DFT results

Sc$_2$ZrAuCu$_2$Al$_3$ (space group Amm2) by AM05 -> density of states within about 0.2 eV of the Fermi level 0.684 states/eV per atom
Y$_4$Ir$_3$Pd (space group P4/mmm) by rMS-RPBEl -> density of states within about 0.2 eV of the Fermi level 0.520 states/eV per atom
A15 Nb$_3$In, +1% equibiaxial strain in (110) by r²SCAN -> density of states within about 0.2 eV of the Fermi level 1.394 states/eV per atom, energy relative to the unstrained cell -0.220 meV/atom, mean in-plane stress, positive in tension 0.281 GPa
Ti$_4$SnC$_2$Se (space group P-6m2), fixed Zr$_4$SnC$_2$Se cell by r²SCAN -> density of states within about 0.2 eV of the Fermi level 0.545 states/eV per atom
TaPt (space group R-3m) by HSE12s -> density of states within about 0.2 eV of the Fermi level 0.635 states/eV per atom, mean Fermi velocity 6.279 10⁵ m/s
BaMgAu2 (space group R-3m) by BEEF-vdW -> density of states within about 0.2 eV of the Fermi level 0.493 states/eV per atom, mean Fermi velocity 6.265 10⁵ m/s
Fe4HfSi3 (space group P4/mmm), -3% biaxial strain in the (001) plane by GGA-PBEsol (remark: doubtful: the average over energy may be far from the value at the Fermi level itself, and can even change the other way) -> density of states within about 0.2 eV of the Fermi level 0.367 states/eV per atom
Sc$_2$Au$_4$ZnGa (space group P4/mmm) by WC -> density of states within about 0.2 eV of the Fermi level 0.480 states/eV per atom
Ru2Pt (space group I4/mmm) by r²SCAN -> density of states within about 0.2 eV of the Fermi level 0.851 states/eV per atom, mean Fermi velocity 5.609 10⁵ m/s, Drude plasma energy (mean over directions) 7.781 eV, Drude plasma energy (in the basal plane) 8.570 eV, Drude plasma energy (along c) 5.894 eV, resistivity times mean free path, ρλ (mean over directions) 5.468 10⁻¹⁶ Ω m²
NbRu$_2$RhAl$_2$ (space group P4mm) by SOGGA -> density of states within about 0.2 eV of the Fermi level 0.497 states/eV per atom
TiMoGe (space group P4/nmm) by HSE -> density of states within about 0.2 eV of the Fermi level 0.535 states/eV per atom
SrAu$_2$Si$_2$ (space group I4/mmm), fixed SrCu$_2$Si$_2$ cell by HLE17 -> density of states within about 0.2 eV of the Fermi level 0.248 states/eV per atom
HfNiBi (space group F-43m), -3% biaxial strain in the (110) plane by HSE -> density of states within about 0.2 eV of the Fermi level 0.416 states/eV per atom, mean Fermi velocity 6.446 10⁵ m/s, energy relative to the unstrained cell 21.05 meV/atom, mean in-plane stress, positive in tension -6.198 GPa
Mg$_3$PtSi$_3$Ge$_2$ (space group P-62m) by HISS -> density of states within about 0.2 eV of the Fermi level 0.245 states/eV per atom
CuSiS3 (space group C2/m) by EV93 -> density of states within about 0.2 eV of the Fermi level 0.428 states/eV per atom, spin polarisation near the Fermi level -46.32 %, largest spin moment on one atom 0.282 μB
LaSc$_2$Ga$_3$ (space group P4/mmm), (001) in-plane biaxial strain of +1.6%, no out-of-plane cell relaxation by HISS -> density of states within about 0.2 eV of the Fermi level 0.378 states/eV per atom, energy relative to the unstrained cell 5.535 meV/atom, mean in-plane stress, positive in tension 2.453 GPa
Hf$_2$Ti$_2$CN$_3$ (space group P-3m1), fixed Hf$_2$Zr$_2$CN$_3$ cell by optB86b-vdW -> density of states within about 0.2 eV of the Fermi level 0.358 states/eV per atom
ScLa2Al2 (space group Cmmm) by r²SCAN+SOC -> density of states within about 0.2 eV of the Fermi level 1.023 states/eV per atom
B19 MoRh (space group Pmma), -1.2% uniaxial strain along [010] by HSE -> density of states within about 0.2 eV of the Fermi level 0.605 states/eV per atom, mean Fermi velocity 6.402 10⁵ m/s, energy relative to the unstrained cell 3.520 meV/atom, uniaxial stress, positive in tension -6.363 GPa
Mg$_2$NiPd (space group Fm-3m), fixed Mg$_2$NiCu cell by optPBE-vdW -> density of states within about 0.2 eV of the Fermi level 0.516 states/eV per atom, mean Fermi velocity 5.863 10⁵ m/s, largest spin moment on one atom 0.000 μB
PtCu$_2$Al$_4$ (space group Cmmm) by DFT-LDA -> density of states within about 0.2 eV of the Fermi level 0.182 states/eV per atom
CsCl-type CoFe, -1% equibiaxial strain in (111) by LAK -> density of states within about 0.2 eV of the Fermi level 0.298 states/eV per atom, mean Fermi velocity 7.311 10⁵ m/s, spin polarisation near the Fermi level -16.13 %, largest spin moment on one atom 3.081 μB [experiment: unstrained CoFe (Pm-3m): ordered moment = 2.8 μB (for Fe, ordered alloy, approximate, neutron diffraction and magnetization)]
LaAuSb (space group P6$_3$mc) by N12 (remark: doubtful: it relaxed to a cell whose proportions differ from the given one's by over 8%) -> density of states within about 0.2 eV of the Fermi level 0.852 states/eV per atom
Pd$_3$Ag$_3$Sn$_2$ (space group P-6m2) by AM05 -> density of states within about 0.2 eV of the Fermi level 0.427 states/eV per atom
TiSeTe (space group C2/m) by N12 -> density of states within about 0.2 eV of the Fermi level 0.378 states/eV per atom
V3Pd4 (space group P6/mmm) by DFT-LDA -> density of states within about 0.2 eV of the Fermi level 0.820 states/eV per atom
SrCuSn (space group P6$_3$/mmc) by r²SCAN -> density of states within about 0.2 eV of the Fermi level 0.805 states/eV per atom, shear modulus (Hill average) 19.98 GPa, Young's modulus (Hill average) 52.72 GPa, elastic constant C11 87.13 GPa, elastic constant C12 59.20 GPa, elastic constant C13 26.61 GPa
SrFeCoSi$_2$ (space group I-4m2), (001) in-plane biaxial strain of +2.25%, no out-of-plane cell relaxation by HSE -> density of states within about 0.2 eV of the Fermi level 0.289 states/eV per atom, energy relative to the unstrained cell 15.22 meV/atom, mean in-plane stress, positive in tension 6.218 GPa
Ta$_2$Pt$_2$In (space group I4/mmm) by HSE -> density of states within about 0.2 eV of the Fermi level 0.271 states/eV per atom
TaAl3 (space group P63/mmc) by r²SCAN (remark: doubtful) -> density of states within about 0.2 eV of the Fermi level 0.388 states/eV per atom
TiW$_3$ (space group Immm), fixed TiCr$_3$ cell by r²SCAN -> density of states within about 0.2 eV of the Fermi level 0.470 states/eV per atom, mean Fermi velocity 7.221 10⁵ m/s
Ti$_2$NbAl$_5$ (space group Pmmm) by HSE -> density of states within about 0.2 eV of the Fermi level 0.256 states/eV per atom